First-principles data

We ran GGA-PBEsol on tetragonal Cu$_{24}$Li$_5$PtZr$_6$ [P$\bar{4}$m2] and found that its formation energy is -0.16 eV/atom.